First-principles data

Within hybrid DFT (HSE06), the (Cl_O–V_O) defect complex in monoclinic ZrO2 (charge -2, spin 1/2, on the O site with 4 Zr at a mean 2.21 Å and the O site with 3 Zr at a mean 2.09 Å, about C1 symmetry, nucleus: Zr with 7 O at 2.06 to 2.25 Å, 3.44 Å from the atom with the most spin) (remark: not checked against measurements) is found to have a CQ(⁹¹Zr) of -26.3 MHz and a nuclear quadrupole coupling asymmetry η of 0.26.